Computed values

| compound | symmetry | functional | remark | energy of mixing from MoIr2Zn and CrIr2Zn in the P4/mmm structure [meV/atom] |
|---|---|---|---|---|
| Cr-Mo-Ir-Zn compound CrMo2Ir6Zn3 | Cmmm, No. 65 | optB86b-vdW | doubtful: it includes the strain energy of another functional's geometry | 7.836 |